Ni1 S1 Te1 [P3m1, #156], freestanding sheet, 2 monolayers; LDA (VWN); near-Fermi-level density of states (DOS, window half-width ≈ 0.2 eV): 0.500 states/eV per atom
Ti2Rh3, (001) film, about 8 Å thick, with Co for the outermost Rh; DFT-LDA; near-Fermi-level density of states (DOS, window half-width ≈ 0.2 eV): 1.115 states/eV per atom; maximum local spin moment: 0.000 μB
Ag2 Cu1 [P4/nmm, #129], (100) surface, film thickness 9.9 Å; HSE; near-Fermi-level density of states (DOS, window half-width ≈ 0.2 eV): 0.212 states/eV per atom
Co2 Fe1 Pt1 [P4mm, #99]; PBEsol+SOC; near-Fermi-level density of states (DOS, window half-width ≈ 0.2 eV): 0.919 states/eV per atom; maximum local spin moment: 2.665 μB; magnitude of the largest atomic orbital magnetic moment: 0.066 μB
MgNi6Ge6 [P6/mmm], (10-11) surface, 3.8 Å film; r2SCAN+rVV10; near-Fermi-level density of states (DOS, window half-width ≈ 0.2 eV): 0.566 states/eV per atom
ordered Ba₂.₅Ca₀.₅Mg₂ [P4/mmm, #123], (101) surface, film thickness 12.7 Å; r²SCAN (remark: doubtful); near-Fermi-level density of states (DOS, window half-width ≈ 0.2 eV): 1.145 states/eV per atom
L12 PtCu₃; AM05 (remark: doubtful); near-Fermi-level density of states (DOS, window half-width ≈ 0.2 eV): 0.458 states/eV per atom
Ba2 N1 [R3̄m, #166]; DFT-LDA; near-Fermi-level density of states (DOS, window half-width ≈ 0.2 eV): 0.671 states/eV per atom; average electron speed at the Fermi level: 2.735 10⁵ m/s
rock salt USb, (001) surface, film thickness 15.2 Å; DFT-LDA; near-Fermi-level density of states (DOS, window half-width ≈ 0.2 eV): 4.186 states/eV per atom; electron spin polarization in an energy window around E_F: 85.39 %; maximum local spin moment: 2.230 μB
Fe3Ge [Fm-3m], (110) surface, 4.0 Å film; HSE; near-Fermi-level density of states (DOS, window half-width ≈ 0.2 eV): 0.346 states/eV per atom; electron spin polarization in an energy window around E_F: -34.95 %; maximum local spin moment: 3.131 μB
Mg3 Rh2 Zn4 [C2/m, #12], (001) surface, film thickness 7.7 Å; v2-sregTM; near-Fermi-level density of states (DOS, window half-width ≈ 0.2 eV): 0.410 states/eV per atom
AgMnSe2 [P-3m1], (10-10) surface, 13.0 Å film; r2SCAN+rVV10; near-Fermi-level density of states (DOS, window half-width ≈ 0.2 eV): 0.351 states/eV per atom; electron spin polarization in an energy window around E_F: 99.57 %; maximum local spin moment: 4.163 μB
Ti2VSi2Ge [Cmmm], (100) surface, 10.6 Å film; GGA-PBEsol; near-Fermi-level density of states (DOS, window half-width ≈ 0.2 eV): 0.682 states/eV per atom
Pt1 Zn2 Zr1 [F4̄3m, #216]; v2-sregTM; near-Fermi-level density of states (DOS, window half-width ≈ 0.2 eV): 0.406 states/eV per atom; average electron speed at the Fermi level: 3.571 10⁵ m/s
Au1 Ca2 Ga1 [P4/mmm, #123], (110) surface, film thickness 10.1 Å; r²SCAN; near-Fermi-level density of states (DOS, window half-width ≈ 0.2 eV): 0.584 states/eV per atom
Ag2 Cu1 Se4 Sn1 [I4̄, #82]; HSE; near-Fermi-level density of states (DOS, window half-width ≈ 0.2 eV): 0.529 states/eV per atom
La3Cu2Zn7 [C2/m], (100) surface, 4.4 Å film; DFT-LDA; near-Fermi-level density of states (DOS, window half-width ≈ 0.2 eV): 0.996 states/eV per atom
Ag4 Al3 [I4/mmm, #139]; GGA-PBEsol (remark: doubtful); near-Fermi-level density of states (DOS, window half-width ≈ 0.2 eV): 0.274 states/eV per atom
ZrTi4 [I4/m]; HSE; near-Fermi-level density of states (DOS, window half-width ≈ 0.2 eV): 0.904 states/eV per atom
Mo3 Nb1 [Fm3̄m, #225], (110) surface, film thickness 8.9 Å; GGA-PBEsol (remark: doubtful); near-Fermi-level density of states (DOS, window half-width ≈ 0.2 eV): 0.760 states/eV per atom
Mo1 W6 [I4/mmm, #139]; r²SCAN; near-Fermi-level density of states (DOS, window half-width ≈ 0.2 eV): 0.439 states/eV per atom
Pd1 Pt1 Sc1 Zr1, slab model of the (110) surface, thickness: approx. 9 Å; GGA-PBEsol; near-Fermi-level density of states (DOS, window half-width ≈ 0.2 eV): 0.953 states/eV per atom
Y3Ag8, (001) film, about 11 Å thick ({210} on the underlying cubic axes), with Li for the outermost Ag; HSE; near-Fermi-level density of states (DOS, window half-width ≈ 0.2 eV): 0.387 states/eV per atom
Mo2 Ti1 [P3̄m1, #164], (101̄0) surface, film thickness 7.6 Å; GGA-PBEsol; near-Fermi-level density of states (DOS, window half-width ≈ 0.2 eV): 0.912 states/eV per atom